DFT results

GGA-PBEsol run on cesium thallium bismuth fluoride (CsTl2BiF6) (R3, #146) finished: elastic stiffness constant C33 = 14.68 GPa, elastic stiffness constant C44 = 6.64 GPa, ν (Hill average) = 0.375, polycrystalline P-wave velocity = 2.008 km/s, S-wave velocity of the polycrystalline material = 0.898 km/s, θD from elastic constants = 107.0 K
GGA-PBEsol run on Mo8Pd (I4/mmm) finished: elastic stiffness constant C33 = 421.2 GPa, elastic stiffness constant C44 = 85.05 GPa, ν (Hill average) = 0.358, polycrystalline P-wave velocity = 5.941 km/s, S-wave velocity of the polycrystalline material = 2.791 km/s, θD from elastic constants = 376.4 K
GGA-PBEsol run on Cu3Zr3SiGe2 (P-62m, #189) finished: elastic stiffness constant C33 = 238.7 GPa, elastic stiffness constant C44 = 120.5 GPa, ν (Hill average) = 0.262, polycrystalline P-wave velocity = 5.867 km/s, S-wave velocity of the polycrystalline material = 3.330 km/s, θD from elastic constants = 441.0 K
GGA-PBEsol run on Sr-Al-Sn compound Sr2Al3Sn (R-3m, #166) finished: elastic stiffness constant C33 = 76.59 GPa, elastic stiffness constant C44 = 38.20 GPa, intraband plasma frequency ωp (isotropic average) = 4.601 eV, basal-plane Drude plasma energy ħω_p = 4.546 eV, intraband plasma frequency ωp (E ∥ c) = 4.707 eV, product of resistivity and electron mean free path, averaged over directions = 15.64 10⁻¹⁶ Ω m²
GGA-PBEsol run on zirconium palladium aluminum germanide (Zr3PdAl3Ge2) (P-62m, #189) finished: elastic stiffness constant C33 = 202.4 GPa, elastic stiffness constant C44 = 84.35 GPa, ν (Hill average) = 0.332, polycrystalline P-wave velocity = 5.536 km/s, S-wave velocity of the polycrystalline material = 2.776 km/s, θD from elastic constants = 359.6 K
GGA-PBEsol run on Sc-Zr-Ag compound Sc2Zr2Ag (I4/mmm, #139) finished: elastic stiffness constant C33 = 110.2 GPa, elastic stiffness constant C44 = 51.58 GPa, intraband plasma frequency ωp (isotropic average) = 3.744 eV, basal-plane Drude plasma energy ħω_p = 4.008 eV, intraband plasma frequency ωp (E ∥ c) = 3.150 eV, product of resistivity and electron mean free path, averaged over directions = 11.20 10⁻¹⁶ Ω m²
GGA-PBEsol run on rubidium sodium gold oxide (Rb2NaAuO) (P4/mmm, #123) finished: elastic stiffness constant C33 = 54.39 GPa, elastic stiffness constant C44 = 11.35 GPa, ν (Hill average) = 0.254, polycrystalline P-wave velocity = 2.825 km/s, S-wave velocity of the polycrystalline material = 1.622 km/s, θD from elastic constants = 176.8 K
GGA-PBEsol run on C2V3Mo (P-3m1, #164) finished: elastic stiffness constant C33 = 475.0 GPa, elastic stiffness constant C44 = 101.7 GPa, highest zone-center phonon frequency of the computed cell = 780.1 cm⁻¹, energy of mixing ΔE_mix (reference states: CV2 and CMo2, both in space group P-3m1) = -20.75 meV/atom, ν (Hill average) = 0.261, polycrystalline P-wave velocity = 7.962 km/s
HSE run on barium silver oxide (Ba2AgO4) (I4/mmm, #139) finished: elastic stiffness constant C33 = 183.6 GPa, elastic stiffness constant C44 = 40.62 GPa, ν (Hill average) = 0.282, polycrystalline P-wave velocity = 5.022 km/s, S-wave velocity of the polycrystalline material = 2.766 km/s, θD from elastic constants = 364.0 K
HSE run on Nb-Ni-Al compound Nb2NiAl3 (P6_3/mmc, #194) finished: elastic stiffness constant C33 = 335.3 GPa, elastic stiffness constant C44 = 119.5 GPa, ν (Hill average) = 0.213, polycrystalline P-wave velocity = 7.354 km/s, S-wave velocity of the polycrystalline material = 4.443 km/s, θD from elastic constants = 597.0 K
GGA-PBEsol run on In5GaAs3Bi3 (P3m1, #156) finished: elastic stiffness constant C33 = 79.32 GPa, elastic stiffness constant C44 = 15.37 GPa, ν (Hill average) = 0.328, polycrystalline P-wave velocity = 3.199 km/s, S-wave velocity of the polycrystalline material = 1.618 km/s, θD from elastic constants = 170.3 K
GGA-PBEsol run on chromium tin germanide (Cr3SnGe2) (P6/mmm, #191) finished: elastic stiffness constant C33 = 290.5 GPa, elastic stiffness constant C44 = 81.33 GPa, ν (Hill average) = 0.259, polycrystalline P-wave velocity = 6.184 km/s, S-wave velocity of the polycrystalline material = 3.526 km/s, θD from elastic constants = 467.3 K
rev-vdW-DF2 run on Sb2S2Se (R-3m, #166) finished: elastic stiffness constant C33 = 43.87 GPa, elastic stiffness constant C44 = 29.04 GPa, ν (Hill average) = 0.238
HSE run on titanium chromium nitride (TiCrN) (P4/nmm, #129) finished: elastic stiffness constant C33 = 431.6 GPa, elastic stiffness constant C44 = 155.0 GPa, ν (Hill average) = 0.263, polycrystalline P-wave velocity = 9.060 km/s, S-wave velocity of the polycrystalline material = 5.140 km/s, θD from elastic constants = 787.5 K
r²SCAN run on Mo-Co-Cu compound Mo2Co3Cu (R-3m, #166) (remark: doubtful: the cells may be in different spin or electronic states, so their differences needn't come from the stated change) finished: elastic stiffness constant C33 = 359.6 GPa, elastic stiffness constant C44 = 75.64 GPa
GGA-PBEsol run on Ta-Au-Al compound TaAuAl (P6_3/mmc, #194) finished: elastic stiffness constant C33 = 276.4 GPa, elastic stiffness constant C44 = 82.57 GPa, ν (Hill average) = 0.317, polycrystalline P-wave velocity = 4.565 km/s, S-wave velocity of the polycrystalline material = 2.365 km/s, θD from elastic constants = 310.7 K
GGA-PBEsol run on molybdenum vanadium boride (MoVB4) (P6/mmm, #191) finished: elastic stiffness constant C33 = 460.5 GPa, elastic stiffness constant C44 = 188.5 GPa, intraband plasma frequency ωp (isotropic average) = 6.736 eV, basal-plane Drude plasma energy ħω_p = 6.422 eV, intraband plasma frequency ωp (E ∥ c) = 7.324 eV, product of resistivity and electron mean free path, averaged over directions = 6.628 10⁻¹⁶ Ω m²
r²SCAN run on strontium arsenide (Sr3As2) (P-3m1, #164) (remark: doubtful: it relaxed to a cell whose proportions differ from the given one's by over 8%) finished: elastic stiffness constant C33 = 22.06 GPa, elastic stiffness constant C44 = 29.53 GPa, ν (Hill average) = 0.294, polycrystalline P-wave velocity = 3.284 km/s, S-wave velocity of the polycrystalline material = 1.772 km/s, θD from elastic constants = 182.6 K
GGA-PBEsol run on TiCs2Br4Cl2 (I4/mmm, #139) finished: elastic stiffness constant C33 = 18.02 GPa, elastic stiffness constant C44 = 7.61 GPa, ν (Hill average) = 0.270, polycrystalline P-wave velocity = 2.189 km/s, S-wave velocity of the polycrystalline material = 1.230 km/s, θD from elastic constants = 128.1 K
GGA-PBEsol run on Mo3ZrCN3 (P3m1, #156) finished: elastic stiffness constant C33 = 750.6 GPa, elastic stiffness constant C44 = 229.5 GPa, ν (Hill average) = 0.228, polycrystalline P-wave velocity = 8.560 km/s, S-wave velocity of the polycrystalline material = 5.082 km/s, θD from elastic constants = 766.8 K
GGA-PBEsol run on Y-Lu-Au-Zn compound Y2LuAuZn2 (P-3m1, #164) finished: elastic stiffness constant C33 = 133.7 GPa, elastic stiffness constant C44 = 32.74 GPa, ν (Hill average) = 0.308, polycrystalline P-wave velocity = 3.796 km/s, S-wave velocity of the polycrystalline material = 1.998 km/s, θD from elastic constants = 239.2 K
SOGGA run on barium strontium indium oxide (BaSr2InO) (P4/mmm, #123) finished: elastic stiffness constant C33 = 74.09 GPa, elastic stiffness constant C44 = 28.37 GPa, ν (Hill average) = 0.252, polycrystalline P-wave velocity = 3.738 km/s, S-wave velocity of the polycrystalline material = 2.152 km/s, θD from elastic constants = 232.7 K
GGA-PBEsol run on Mg2Be2SeTe3 (P-4m2, #115) finished: elastic stiffness constant C33 = 80.30 GPa, elastic stiffness constant C44 = 16.42 GPa, ν (Hill average) = 0.334, polycrystalline P-wave velocity = 4.154 km/s, S-wave velocity of the polycrystalline material = 2.075 km/s, θD from elastic constants = 234.8 K
GGA-PBEsol run on hafnium tantalum vanadium nitride (Hf2TaV3N6) (R32, #155) finished: elastic stiffness constant C33 = 641.6 GPa, elastic stiffness constant C44 = 142.8 GPa, ν (Hill average) = 0.268, polycrystalline P-wave velocity = 7.003 km/s, S-wave velocity of the polycrystalline material = 3.945 km/s, θD from elastic constants = 611.7 K
HSE12s run on La-Cu-Al compound LaCu2Al3 (P6/mmm, #191) finished: elastic stiffness constant C33 = 164.1 GPa, elastic stiffness constant C44 = 74.69 GPa, ν (Hill average) = 0.226, polycrystalline P-wave velocity = 5.607 km/s, S-wave velocity of the polycrystalline material = 3.335 km/s, θD from elastic constants = 420.1 K
GGA-PBEsol run on Al2GaBSb4 (R3m, #160) finished: elastic stiffness constant C33 = 130.8 GPa, elastic stiffness constant C44 = 29.27 GPa, ν (Hill average) = 0.265, empirical-model Hv = 4.982 GPa, polycrystalline P-wave velocity = 4.572 km/s, S-wave velocity of the polycrystalline material = 2.585 km/s
GGA-PBEsol run on niobium indium zinc carbide (Nb4InZnC2) (P-6m2, #187) finished: elastic stiffness constant C33 = 270.7 GPa, elastic stiffness constant C44 = 108.2 GPa, ν (Hill average) = 0.244, polycrystalline P-wave velocity = 6.277 km/s, S-wave velocity of the polycrystalline material = 3.651 km/s, θD from elastic constants = 490.4 K
HSE03 run on In4NP2Sb (P-4m2, #115) finished: elastic stiffness constant C33 = 89.00 GPa, elastic stiffness constant C44 = 37.94 GPa, ν (Hill average) = 0.304, empirical-model Hv = 4.778 GPa, polycrystalline P-wave velocity = 4.515 km/s, S-wave velocity of the polycrystalline material = 2.394 km/s
GGA-PBEsol run on tantalum niobium carbide (Ta5NbC3) (P3m1, #156) finished: elastic stiffness constant C33 = 509.1 GPa, elastic stiffness constant C44 = 129.1 GPa, ν (Hill average) = 0.270, polycrystalline P-wave velocity = 5.724 km/s, S-wave velocity of the polycrystalline material = 3.212 km/s, θD from elastic constants = 445.3 K
GGA-PBEsol run on Hf-Zn compound HfZn3 (P4/mmm, #123) finished: elastic stiffness constant C33 = 129.9 GPa, elastic stiffness constant C44 = 84.53 GPa, intraband plasma frequency ωp (isotropic average) = 6.048 eV, basal-plane Drude plasma energy ħω_p = 6.346 eV, intraband plasma frequency ωp (E ∥ c) = 5.403 eV, product of resistivity and electron mean free path, averaged over directions = 10.09 10⁻¹⁶ Ω m²
GGA-PBEsol run on Y-Pd-Cu compound Y3Pd2Cu (P4/mmm, #123) finished: elastic stiffness constant C33 = 143.3 GPa, elastic stiffness constant C44 = 35.05 GPa, intraband plasma frequency ωp (isotropic average) = 4.717 eV, basal-plane Drude plasma energy ħω_p = 5.092 eV, intraband plasma frequency ωp (E ∥ c) = 3.859 eV, product of resistivity and electron mean free path, averaged over directions = 12.42 10⁻¹⁶ Ω m²
GGA-PBEsol run on Sc-Ru-Cu compound Sc3Ru2Cu (P4/mmm, #123) finished: elastic stiffness constant C33 = 183.3 GPa, elastic stiffness constant C44 = 51.49 GPa, intraband plasma frequency ωp (isotropic average) = 4.905 eV, basal-plane Drude plasma energy ħω_p = 4.572 eV, intraband plasma frequency ωp (E ∥ c) = 5.511 eV, product of resistivity and electron mean free path, averaged over directions = 11.53 10⁻¹⁶ Ω m²